Calculated properties

Task: estimate the r²SCAN result for Ta2Au [Fmmm].
Answer: interband ε2 (3 eV) 17 and interband ε2 (5 eV) 13

Task: estimate the r2SCAN shifted to the HSE06 gap result for Ba5(PO4)3F [P63/m].
Answer: onset of direct absorption at 1 per μm 7.60 eV, theoretical onset above band gap 0.68 eV, onset of direct absorption at 10 per μm 7.78 eV, direct absorption at 589 nm 0.00 per μm and efficiency of an ideal solar cell 0.5 μm thick by direct absorption 0.0 %

Q: What does r2SCAN+rVV10 give for C15H14N4O6 [P-1]?
A: The distance to the next valence band is 0.09 eV.

Task: estimate the r²SCAN result for Sc2IrAl3 [P6_3/mmc].
Answer: magnetisation 0.031 T and spin polarisation at Fermi level -13 %

Q: What does r²SCAN give for Ca2YPaN4 [P2/m]?
A: The electrons per atom (filled shells, N 2p) is 4.2 and the band centre from the valence band top (filled shells, N 2p) is -1.49 eV.

Q: What does r2SCAN+rVV10 give for C17H10ClN3O2 [P-1]?
A: The electrons per atom (filled shells, N 2p) is 3.1, the band centre from the valence band top (filled shells, N 2p) is -4.64 eV, the electrons per atom (filled shells, Cl 3p) is 5.1 and the band centre from the valence band top (filled shells, Cl 3p) is -3.51 eV.

Task: estimate the r²SCAN result for Pt2AuGa [P4/mmm] (remark: metallic, and in good metals electrons carry most of the heat).
Answer: bulk over shear modulus 2.95, longitudinal sound speed 4.14 km/s, transverse sound speed 2.00 km/s, mean sound speed 2.25 km/s, Debye temperature 268 K and minimum lattice thermal conductivity 0.73 W/(m K)

Task: estimate the r2SCAN+U shifted to the HSE06 gap result for Ag3UI2Cl6 [C2/m].
Answer: refractive index at long wavelengths 2.07, electronic permittivity 4.30, refractive index at 589 nm 2.56, birefringence at long wavelengths 0.176, birefringence at 589 nm 0.499 and onset of direct absorption at 1 per μm 2.00 eV

Q: What does r2SCAN shifted to the HSE06 gap give for Na2LiCe3S6 [C2/m]?
A: The refractive index at long wavelengths is 2.10, the electronic permittivity is 4.43, the refractive index at 589 nm is 2.18, the birefringence at long wavelengths is 0.119, the birefringence at 589 nm is 0.146 and the Abbe number is 16.

Q: What does r²SCAN give for La3Cu2Zn2Si4 [Immm]?
A: The magnetic moment is 0.04 μB/atom.

Task: estimate the r²SCAN result for Zr6FePd2 [P-62m].
Answer: interband ε2 (3 eV) 15 and interband ε2 (5 eV) 9.4

Q: What does r²SCAN give for PdTeO4 [P2_1/c]?
A: The formation energy is -0.75 eV/atom.

Q: What does r2SCAN+rVV10 give for Np-237 Moessbauer spectrometry of Cs2LiNp2S6 [C2/m]?
A: The isomer shift against NpAl2 (Np) is -13 mm/s.

Q: What does r2SCAN+rVV10 give for YbYCl6 [C2]?
A: The largest spin moment within a sphere is 0.87 μB.

Q: What does r²SCAN give for Ti3FePd12 [P-6m2]?
A: The nearest neighbours (Pd–Pd) is 2.74 Å, the nearest neighbours (Ti–Pd) is 2.74 Å and the nearest neighbours (Fe–Pd) is 2.75 Å.

Q: What does r²SCAN give for SrGeIrO5 [C2/c]?
A: The hydrostatic bulk modulus is 120 GPa.

Q: What does r2SCAN+rVV10 give for FrMg4P3 [P4/mmm]?
A: The hole mass (in the ab plane) is 2.2 m_e and the hole mass (along c) is 0.84 m_e.

Task: estimate the r2SCAN+U+rVV10 result for K2GaTiCl6 [P-1].
Answer: formation energy -1.81 eV/atom

Q: What does r²SCAN give for Mn2Ge [I4/mmm]?
A: The electrons per atom (filled shells, Mn 3d) is 5.7, the band centre from the Fermi level (filled shells, Mn 3d) is -2.72 eV, the electrons per atom (filled shells, Ge 4s) is 1.5, the band centre from the Fermi level (filled shells, Ge 4s) is -9.26 eV, the electrons per atom (filled shells, Ge 4p) is 3.4 and the band centre from the Fermi level (filled shells, Ge 4p) is -3.48 eV.

Q: What does r2SCAN with spin–orbit coupling give for Ba2(CN2)ICl [Cm]?
A: The valence spin splitting is 7 meV, the valence spin splitting coefficient α is 0.09 eV Å and the conduction spin splitting is 0.00 meV.

Task: estimate the r²SCAN result for Mn6FeCo [P4/mmm].
Answer: states at the Fermi level per eV per atom of its element (Mn 3d) 0.30, states at the Fermi level per eV per atom of its element (Fe 3d) 0.27 and states at the Fermi level per eV per atom of its element (Co 3d) 0.12

Task: estimate the HSE06 result for RbBiCoF6 [P3].
Answer: sizes of the largest moments within atomic spheres (Co) 2.65 μB

Task: estimate the r2SCAN+rVV10 result for rock-salt AmSb.
Answer: sizes of spin moments (with spin-orbit coupling, Am) 6.12 μB

Q: What does r²SCAN give for Ni2RhSi2 [C2/m]?
A: The absorption of a small sphere in water (400 to 700 nm) is 14 μm²/μm³ and the absorption of a small sphere in water (700 to 1350 nm) is 5.9 μm²/μm³.

Task: estimate the r²SCAN result for K3NpO4 [P2/c].
Answer: magnetic moment 0.25 μB/atom

Q: What does r²SCAN give for CaZrGeO5 [P-1]?
A: The volume is 13.3 Å³/atom.

Q: What does r²SCAN give for PbUV2O9 [P21/c]?
A: The mean Bader basin volume (Pb) is 22.0 Å³, the mean Bader basin volume (U) is 14.7 Å³, the mean Bader basin volume (V) is 7.5 Å³ and the mean Bader basin volume (O) is 16.1 Å³.

Q: What does r²SCAN give for Zr4NiCuP2 [Pm]?
A: The states at the Fermi level is 0.65 per eV per atom.

Q: What does HSE06 give for NH4NaPO3F·H2O [Pc]?
A: The theoretical least direct gap is 6.91 eV and the theoretical band gap with spin-orbit coupling is 6.91 eV.

Q: What does r²SCAN give for TaNb6Zn [Amm2]?
A: The formation energy is 0.00 eV/atom.

Task: estimate the r²SCAN result for Sr5Ir2Ga5 [C2/m].
Answer: colour CIELAB (L*) 76, colour CIELAB (a*) 1, colour CIELAB (b*) 3 and colour CIELAB (C*) 3

Task: estimate the r²SCAN result for YMnAl11 [C2/m].
Answer: elastic constant (C11) 159 GPa, elastic constant (C12) 45.8 GPa, elastic constant (C13) 55.5 GPa, elastic constant (C22) 156 GPa, elastic constant (C23) 67.3 GPa and elastic constant (C33) 128 GPa